{"compound": "pristine aluminum (110) surface", "system": "recoil ejection of Al from the surface, kick along the outward normal to the Al atom, which has 11 Al-Al bonds to the surface and lies 1.28 Å below the highest atom, 0.90 nm² cell at 0 K, one trajectory after a recoil of 5.462 eV", "method": "r2SCAN molecular dynamics", "magnetisation integrated within the Al's atomic spheres at t = 65.33 fs [μB]": 0.00, "magnetisation integrated within the Al's atomic spheres at t = 75.57 fs [μB]": 0.00, "magnetisation integrated within the Al's atomic spheres at t = 89.58 fs [μB]": 0.00, "magnetisation integrated within the Al's atomic spheres at t = 106.39 fs [μB]": 0.00, "magnetisation integrated within the Al's atomic spheres at t = 123.64 fs [μB]": 0.00}